compound	system	functional	remark	result
amorphous SiO2 with 4.1 OH/nm²	band of the O-H stretch of OH bonded to Si (2 modes per cell) at the reacting site before the step O-H* + SiPh(OMe)3 → O-SiPh(OMe)2* + MeOH, lateral cell size 1.5 nm²	r²SCAN+rVV10	such values missed their lab check in r2SCAN+rVV10; one small patch, and a learned potential made the glass	intensity-weighted average harmonic wavenumber 3842 1/cm; anharmonic wavenumber ν̃_anh (Morse approximation) 3657 1/cm; harmonic frequency ω of the deuterated analog (D for H) 2798 1/cm
amorphous Ga-Zn oxide (Ga:Zn = 1:2)	Zn atom (bonded to 4 O; 3.47 Å from the defect) at an O vacancy holding one H (charge -1; as H on metal; the missing O was bonded to 2 Ga and 1 Zn; nearest metals Zn at 1.6 Å, Ga at 1.8 Å, Zn at 3.0 Å, Ga at 3.2 Å and Zn at 3.3 Å)	LAK on r²SCAN geometries	such values missed their lab check; a learned potential made the glass; metals trap two of the electrons, and in HSE06 such forms are almost never as stable as charge +1	⁶⁷Zn quadrupole coupling C_Q (eQV_zz/h) 14.3 MHz
yttrium- and cerium-doped Pca2_1 Hf0.5Zr0.5O2 with the two dopants on 6.25% and 3.12% of the cation sites respectively and 1.56% of the O sites vacant for charge compensation	fully relaxed, one Zr15Hf14Y2CeO63 SQS, lowest unconstrained polarization switching pathway found for 32 f.u.	PBEsol	not checked against measurements	activation barrier for ferroelectric switching 33.4 meV per formula unit
C in place of one Si atom in the top plane of the Si-terminated C49-TiSi2(021) surface	axes a < c < b	RPBE on rescaled rev-vdW-DF2 geometries	the same calculation in rev-vdW-DF2 missed its lab check on pure metals; the real surface would probably be partly covered by its own adatoms	E_sub (C from CH4(g) − 2 H2(g), Si to Si(s)) 2.39 eV; impurity segregation energy, E(this site) − E(same site type 5.4 Å deep) -0.89 eV